First-principles data

Within r2SCAN+rVV10, hexagonal BN (space group P6₃/mmc) (layered hexagonal polymorph, sheared along [11̄00] on (0001) planes, other stresses relaxed) (remark: not checked against measurements) is found to have an engineering shear strain at the peak stress of 8.8 %.
Within r2SCAN, hexagonal CdSe (space group P6₃mc) (wurtzite phase, under pure shear stress on the (0001) plane in the [11̄00] direction) (remark: not checked against measurements) is found to have an engineering shear strain at the peak stress of 28 %.
Ru (space group P63/mmc) (in shear on (11-22) along [-1-123], other stresses relaxed) was studied in RPBE (remark: not checked against measurements; in r2SCAN an instability sets in before the peak), where its engineering shear strain at the peak stress equals 15.1 %.
cubic Mo₃Al (space group Pm3̄n) (Cr₃Si prototype, fully relaxed shear in the (011)[100] slip system) was studied in PBEsol (remark: not checked against measurements), where its engineering shear strain at the peak stress equals 31.5 %.
Within RPBE, cubic CoAl (space group Pm3̄m) (pure shear stress on the (123) plane in the [1̄1̄1] direction) (remark: not checked against measurements) is found to have an engineering shear strain at the peak stress of 35 %.
Within r2SCAN, tetragonal SiO₂ (space group P4₁2₁2) (α-cristobalite type, shear plane (010), shear direction [100], other stresses relaxed to zero) (remark: not checked against measurements; in r2SCAN an instability sets in before the peak; the crystal gives way abruptly) is found to have an engineering shear strain at the peak stress of 56 %.
cubic Mo₃Si (space group Pm3̄n) (Cr₃Si prototype, fully relaxed shear in the (011)[100] slip system) was studied in r2SCAN (remark: not checked against measurements; in r2SCAN an instability sets in before the peak), where its engineering shear strain at the peak stress equals 29.7 %.
GaSb (space group F-43m) (in shear on (111) along [-1-12], other stresses relaxed) was studied in PBEsol (remark: not checked against measurements), where its engineering shear strain at the peak stress equals 24.5 %.
cubic InAs (space group F4̄3m) (pure shear stress on the (001) plane in the [110] direction) was studied in PBEsol (remark: not checked against measurements), where its engineering shear strain at the peak stress equals 28 %.
BeTe (space group F-43m) (in shear on (111) along [11-2], other stresses relaxed) was studied in RPBE (remark: not checked against measurements; another distortion may set in much earlier), where its engineering shear strain at the peak stress equals 45.5 %.
Within RPBE, tetragonal NbAl₃ (space group I4/mmm) (D0₂₂, shear (110)/[11̄0], all other stress components relaxed) (remark: not checked against measurements; in r2SCAN an instability sets in before the peak) is found to have an engineering shear strain at the peak stress of 19.1 %.
NaCl (space group Fm-3m) (in shear on (111) along [11-2], other stresses relaxed) was studied in r2SCAN (remark: not checked against measurements; in r2SCAN an instability sets in before the peak), where its engineering shear strain at the peak stress equals 42 %.
Au (space group Fm-3m) (in shear on (111) along [1-10], other stresses relaxed) was studied in r2SCAN (remark: not checked against measurements; so low a stress is rough, and there may be a later peak), where its engineering shear strain at the peak stress equals 8.3 %.
cubic Ni (space group Fm3̄m) (pure shear stress on the (111) plane in the [11̄0] direction) was studied in r2SCAN (remark: not checked against measurements), where its engineering shear strain at the peak stress equals 14 %.